Calculated properties

| formula | system | theory | remark | isotropic hyperfine parameter a(⁶⁹Ga) [MHz] | dipolar hyperfine coupling T(⁶⁹Ga) (A∥ = A$_{iso}$ + 2T) [MHz] |
|---|---|---|---|---|---|
| gallium(III) nitride | $\mathrm{Cd_{Ga}}$–$\mathrm{Mg_{Ga}}$, charge 0, spin 1, about Cs symmetry, nucleus: Ga with 4 N at 1.93 to 1.96 Å, 5.2 Å from the atom with the most spin | DD-PBE0 on HSE06 geometries | the isotropic part lacks core polarization | -37.8 | 0.96 |